At the HISS level, MoO4Y [I41/amd] shows a largest spin moment on one atom of 0.543 μB.

At the r²SCAN level, GdO4V [I41/amd] shows a largest spin moment on one atom of 6.879 μB.

According to HSE, Li4Fe3CoO8 [C2/m] has a largest spin moment on one atom of 3.991 μB.

According to r²SCAN, the AgAu2Mn (100) surface [I-4m2] (film 4.0 angstroms in thickness) has a largest spin moment on one atom of 4.518 μB.

According to HISS, the (110) surface of Cs2RbFeF6 [Fm-3m] (9.7 Å film) has a largest spin moment on one atom of 4.325 μB.

According to HSE, a neutral Ru antisite on the Fe site (RuFe) (site 1 of 3) in Fe3O12RuSr4 [P4/mmm] (40 atoms per supercell) has a largest spin moment on one atom of 4.070 μB.

At the SOGGA11-X level, a Mo dopant on a P site (MoP) in chalcopyrite-type CuN2P (10% Mo doping) (remark: doubtful: differences from other cells or methods may come from unequal k-meshes, smearings or other settings) shows a largest spin moment on one atom of 0.852 μB.

At the rVV10 level, a sheet of ZrVTe4 [P2/m] (2 layers) shows a largest spin moment on one atom of 1.530 μB.